Computed values

At the r2SCAN+rVV10 level, Y₂SiO₅(111̄) deposited on Sr₂Si(010) shows an ideal work of separation of 1.49 J/m^2, a smallest cross-interface atomic separation of 2.47 Å and an interface dipole of -1.30 eV.